Calculated properties

Calculations on a normal Si-Si bond near the interface between SiO₂ and Si₀.₇₅Ge₀.₂₅(001) strained to the Si lattice constant (1.6 Å into the Si0.75Ge0.25 from interface 1, total charge 0, reaction: Si-Si + H2S → Si-SH + H-Si) with DFT-r2SCAN (remark: one path at one site in one model; an end point may not be fully relaxed; more than one step, with one saddle converged; not checked against measurements) yield an energy of the transition state with respect to the neutral site plus free H₂S of 2.80 eV.